Computed values

1. cobalt disilicide in No. 225, Co excess of 0.2 at.%: r2SCAN + dilute-defect thermodynamics (remark: this method missed its lab check on diffusion in compounds; a lower path may exist) effective activation energy at 300 °C of diffusion by the Co antisite-vacancy pair, formation plus migration 4.91 eV